Crystal, Case, Functional, Incipient Si–Cl bond distance [Å], Mayer bond order of the forming Si-Cl bond
transition state for the gas-phase ligand-exchange reaction ZnCl2 + SiH(CH3)3 → ZnHCl + SiCl(CH3)3, singlet-state reaction, ωB97X-D3(BJ), 2.52, 0.47